When Ca2 Cu1 Ge4 Rh3 (P-4m2, tetragonal) is calculated with r2SCAN, the unscreened plasma energy of the conduction electrons is 4.38 eV, the minimum Drude plasma frequency over polarization directions is 3.02 eV, the lowest-energy plasmon is 15.81 eV, the negative of the ratio of the real to the imaginary part of the permittivity at 633 nm is 1.3, the percentage of solar radiation absorbed by an opaque slab is 32 % and the visible light transmittance of a 10 nm film is 45 %.

When Ag8 Cu1 (Immm, orthorhombic) is calculated with r2SCAN, the unscreened plasma energy of the conduction electrons is 8.98 eV, the minimum Drude plasma frequency over polarization directions is 8.90 eV, the lowest-energy plasmon is 7.20 eV, the negative of the ratio of the real to the imaginary part of the permittivity at 633 nm is 11, the percentage of solar radiation absorbed by an opaque slab is 10 % and the visible light transmittance of a 10 nm film is 59 %.

We ran r2SCAN on Ga2 Mg2 Zn15 (R-3m, rhombohedral) and found that its unscreened plasma energy of the conduction electrons is 5.51 eV, its minimum Drude plasma frequency over polarization directions is 5.43 eV, its lowest-energy plasmon is 12.32 eV, its negative of the ratio of the real to the imaginary part of the permittivity at 633 nm is 0.76, its percentage of solar radiation absorbed by an opaque slab is 20 % and its visible light transmittance of a 10 nm film is 9 %.

When Ga4 Ir1 Pt1 (I4_1/amd, tetragonal) is calculated with r2SCAN, the unscreened plasma energy of the conduction electrons is 6.51 eV, the lowest-energy plasmon is 15.21 eV, the negative of the ratio of the real to the imaginary part of the permittivity at 633 nm is 2.1, the percentage of solar radiation absorbed by an opaque slab is 26 %, the visible light transmittance of a 10 nm film is 49 % and the width of the hyperbolic frequency range is 0.00 eV.

When ordered In0.2Ga0.4Al0.4 (P4/mbm, tetragonal) is calculated with r2SCAN, the unscreened plasma energy of the conduction electrons is 9.14 eV, the minimum Drude plasma frequency over polarization directions is 7.94 eV, the lowest-energy plasmon is 13.40 eV, the negative of the ratio of the real to the imaginary part of the permittivity at 633 nm is 2.7, the percentage of solar radiation absorbed by an opaque slab is 10 % and the visible light transmittance of a 10 nm film is 9 %.

We ran r2SCAN on C1 Mn2 (P-31m, trigonal) and found that its unscreened plasma energy of the conduction electrons is 3.45 eV, its minimum Drude plasma frequency over polarization directions is 3.20 eV, its lowest-energy plasmon is 12.70 eV, its percentage of solar radiation absorbed by an opaque slab is 46 %, its visible light transmittance of a 10 nm film is 27 % and its width of the hyperbolic frequency range is 0.00 eV.

We ran r2SCAN on Hf2 In3 (Fdd2, orthorhombic) and found that its unscreened plasma energy of the conduction electrons is 3.22 eV, its minimum Drude plasma frequency over polarization directions is 2.76 eV, its lowest-energy plasmon is 13.26 eV, its percentage of solar radiation absorbed by an opaque slab is 44 %, its visible light transmittance of a 10 nm film is 21 % and its width of the hyperbolic frequency range is 0.00 eV.

We ran r2SCAN on Co2 Cu1 Ni4 (R-3m, rhombohedral) and found that its unscreened plasma energy of the conduction electrons is 7.03 eV, its minimum Drude plasma frequency over polarization directions is 5.95 eV, its lowest-energy plasmon is 11.45 eV, its negative of the ratio of the real to the imaginary part of the permittivity at 633 nm is 0.64, its percentage of solar radiation absorbed by an opaque slab is 27 % and its visible light transmittance of a 10 nm film is 22 %.

We ran r2SCAN on Ca4PdAu (P4/mmm) and found that its unscreened plasma energy of the conduction electrons is 3.24 eV, its lowest-energy plasmon is 3.32 eV, its width of the transparent window on the high-energy side of the plasmon is 0.00 eV, its negative of the ratio of the real to the imaginary part of the permittivity at 633 nm is 1.0, its percentage of solar radiation absorbed by an opaque slab is 35 % and its visible light transmittance of a 10 nm film is 44 %.

We ran r2SCAN on Ge3 Ir4 La2 Zn1 (P-4m2, tetragonal) and found that its unscreened plasma energy of the conduction electrons is 3.62 eV, its minimum Drude plasma frequency over polarization directions is 2.86 eV, its lowest-energy plasmon is 15.00 eV, its percentage of solar radiation absorbed by an opaque slab is 46 %, its visible light transmittance of a 10 nm film is 23 % and its width of the hyperbolic frequency range is 0.00 eV.

We ran r2SCAN on Zr3TiAu4 (P4mm) and found that its unscreened plasma energy of the conduction electrons is 3.96 eV, its minimum Drude plasma frequency over polarization directions is 3.44 eV, its lowest-energy plasmon is 13.32 eV, its percentage of solar radiation absorbed by an opaque slab is 45 %, its visible light transmittance of a 10 nm film is 19 % and its width of the hyperbolic frequency range is 0.00 eV.

We ran r2SCAN on Mo4 Ta1 Ti2 W2 (C2/m, monoclinic) and found that its unscreened plasma energy of the conduction electrons is 5.85 eV, its minimum Drude plasma frequency over polarization directions is 4.97 eV, its lowest-energy plasmon is 11.02 eV, its negative of the ratio of the real to the imaginary part of the permittivity at 633 nm is 0.02, its percentage of solar radiation absorbed by an opaque slab is 36 % and its visible light transmittance of a 10 nm film is 17 %.

We ran r2SCAN on ordered SnAs0.75P0.25 (P4/mmm, tetragonal) and found that its unscreened plasma energy of the conduction electrons is 8.63 eV, its lowest-energy plasmon is 16.12 eV, its negative of the ratio of the real to the imaginary part of the permittivity at 633 nm is 0.16, its percentage of solar radiation absorbed by an opaque slab is 26 %, its visible light transmittance of a 10 nm film is 9 % and its width of the hyperbolic frequency range is 0.00 eV.

When In2 Ir1 Sm1 (Cmcm, orthorhombic) is calculated with r2SCAN, the unscreened plasma energy of the conduction electrons is 4.08 eV, the minimum Drude plasma frequency over polarization directions is 3.67 eV, the lowest-energy plasmon is 12.64 eV, the percentage of solar radiation absorbed by an opaque slab is 45 %, the visible light transmittance of a 10 nm film is 24 % and the width of the hyperbolic frequency range is 0.00 eV.

We ran r2SCAN on Ga3 Ge2 Pt1 Y3 (P-62m, hexagonal) and found that its unscreened plasma energy of the conduction electrons is 3.47 eV, its minimum Drude plasma frequency over polarization directions is 3.35 eV, its lowest-energy plasmon is 14.97 eV, its percentage of solar radiation absorbed by an opaque slab is 48 %, its visible light transmittance of a 10 nm film is 19 % and its width of the hyperbolic frequency range is 0.00 eV.

When In3Ga9Sn2 (Immm) is calculated with r2SCAN, the unscreened plasma energy of the conduction electrons is 6.14 eV, the minimum Drude plasma frequency over polarization directions is 5.00 eV, the lowest-energy plasmon is 12.88 eV, the negative of the ratio of the real to the imaginary part of the permittivity at 633 nm is 1.4, the percentage of solar radiation absorbed by an opaque slab is 15 % and the visible light transmittance of a 10 nm film is 9 %.